Simulation summary

When V_O with 2 added F near the a-Al2O3/a-InGaZnO4 interface (6.4 Å into the amorphous InGaZnO4 from interface 1) is calculated with DFT-r2SCAN (remark: one site in one model; the defect moves or rebonds away from this site; a lower structure may be missing; not checked against measurements), the interstitial-F binding energy (positive if bound) relative to 2 separate F_i 6.3 Å into amorphous InGaZnO4, Fermi energy at the a-InGaZnO4 VBM is 0.61 eV.